| compound | system | theory | remark | change in the electron barrier on polarization switching (pointing away from the electrode minus toward it) [eV] |
|---|---|---|---|---|
| ferroelectric Pca2_1 Hf₀.₅Zr₀.₅O₂(001) film sandwiched between Mo(110) electrodes under short-circuit conditions | 8 cation planes thick, ordered alloy, bcc Mo strained to fit the film, abrupt single-domain model, polarization counted from cubic fluorite, with 1/2 O removed for each outermost cation at its top interface, at the bottom electrode | LDA on r²SCAN+rVV10 geometries | the same calculation in r2SCAN+rVV10 missed its lab check; includes any change in the interface's bonding | 0.00 |